DFT results

CH3 adsorbed on the Co/Si-terminated (100) surface of CoSi at an acetylacetonate precoverage of 2.6 nm⁻², 1.56 nm² cell, acac: acetylacetonate; rev-vdW-DF2; shortest bond from adsorbate C to surface Co: 2.05 Å; longest C-H bond length within the adsorbate: 1.10 Å